{"formula": "RbSbO3", "sg": "P-31c", "xc": "DFT-r2SCAN", "net spin moment [Bohr magnetons per atom]": 0.0}
{"formula": "Ti2Fe3Al", "sg": "P6_3/mmc", "xc": "DFT-r2SCAN", "maximum atomic magnetic moment μ_max [μ_B]": 2.18, "spontaneous magnetization [T]": 0.51, "absolute value of the spin polarization at EF [%]": 24}
{"formula": "Ga2V4S7", "sg": "R3m", "xc": "DFT-r2SCAN", "maximum atomic magnetic moment μ_max [μ_B]": 2.26, "spontaneous magnetization [T]": 0.00, "energy of the lowest non-ferromagnetic order relative to the ferromagnetic state [meV per magnetic atom]": -259}
{"formula": "Ti2RuO6", "sg": "P42/mnm", "xc": "r²SCAN+U", "bulk modulus K [GPa]": 244}
{"formula": "Co2Ga3", "sg": "P4", "xc": "DFT-r2SCAN", "D_calc [g/cm3]": 7.87, "energy relative to competing phases [meV atom⁻¹]": 127, "energy of cohesion [eV/atom]": 3.67, "density of states at the Fermi level [per eV per atom]": 0.47}
{"formula": "CuFeScO4", "sg": "P2/m", "xc": "r²SCAN+U", "modulus of elasticity in shear [GPa]": 60, "elastic modulus (E) [GPa]": 162}
{"formula": "TiNbNi2", "sg": "R3m", "xc": "DFT-r2SCAN", "D_calc [g/cm3]": 7.91, "energy relative to competing phases [meV atom⁻¹]": 44, "energy of cohesion [eV/atom]": 5.39, "density of states at the Fermi level [per eV per atom]": 0.88}
{"formula": "NaMg4", "sg": "I4/mmm", "xc": "DFT-r2SCAN", "net spin moment [Bohr magnetons per atom]": 0.0}